First-principles data

Ba2IrO3 (space group Immm) was studied in r²SCAN, where its DOS within ~0.2 eV of EF equals 0.269 states/eV per atom.
Substitutional indium on the tin site in SnAuSb2 (space group I-42d, tetragonal) (1 in 8) was studied in HSE, where its ΔE_sub equals 0.07 eV.
Substitutional yttrium on the scandium site in Sc4C3 (space group I-43d, cubic) (1 in 32) was studied in HSE, where its ΔE_sub equals 0.83 eV.
Within HSE, a neutral I vacancy (next to 2 Ga, 3 K and 1 Na) in K2NaGaI4 (space group P2/m) (32-atom cell) is found to have a theoretical largest gap near EF of 2.143 eV, a theoretical energy separation between the highest filled and lowest empty states of 1.172 eV, a M_tot per cell of 1 μB and a largest on-site spin moment of 0.227 μB.
Within GGA-PBEsol, a neutral calcium antisite on the bismuth site (next to 6 Bi, 4 Ca and 2 In) in Bi5InCa2 (space group I4/mmm, tetragonal) (32-atom cell) is found to have a DOS within ~0.4 eV of EF of 0.507 states/eV per atom.
Substitutional cadmium on the thallium site (next to 2 At and 4 Br) in Tl4Br3At (space group Cmmm, orthorhombic) (1 in 16) was studied in r2SCAN+rVV10, where its M_tot per cell equals 1 μB and its largest on-site spin moment equals 0.435 μB.
Within r²SCAN, SnCaTeO6 (space group P312, trigonal) is found to have a ΔEf of -1.95 eV per atom.
Within HSE12s, HoCuAs2 (space group P4/nmm) is found to have a net spin moment of 0.99 Bohr magnetons per atom.
Within HSE, the (001) facet of BaSiSe3 (space group C2/m, monoclinic) (21.3 Å film) is found to have a theoretical smallest direct gap of 3.166 eV.
Ti2PbBaO6 (space group Pmm2, orthorhombic) was studied in r²SCAN, where its V/N equals 12.8 A^3/atom.
Within r²SCAN, substitutional antimony on the palladium site in In7Pd3 (space group Im-3m, cubic) (1 in 12) (remark: doubtful) is found to have a ΔE_sub of 2.58 eV.
Al2Ga2InB3P8 (space group P2, monoclinic) was studied in LDA (remark: doubtful: it includes the strain energy of another functional's geometry), where its enthalpy of mixing ΔH_mix from the P222 end members Ga3Al2B3P8 and In3Al2B3P8 equals 3.251 meV atom⁻¹.
Within PET-OMAD-S (machine-learned potential), substitutional bismuth on the silicon site (site 4 of 4) in Ni3RuTi4Si4 (space group Pm, monoclinic) (1 in 8) is found to have a ΔE_sub of 2.61 eV.
In2Sb2SeS (space group Pm) was studied in r2SCAN+D3(BJ), where its directionally averaged hole effective mass (harmonic mean) equals 0.799 m0 and its enthalpy of mixing ΔH_mix from the Pm end members InSbSe and InSbS equals -2.716 meV atom⁻¹.
Within HSE, a nanosheet of InSbS4 (space group P2/m, monoclinic) (3 layers) is found to have an electron affinity of 5.80 eV.
The (10-10) facet of Pd2Ca6Ge (space group P-62m, hexagonal) (6.7 Å film) was studied in BEEF-vdW (remark: doubtful: it includes the strain energy of another functional's geometry), where its surface energy per unit area equals 0.63 J/m^2.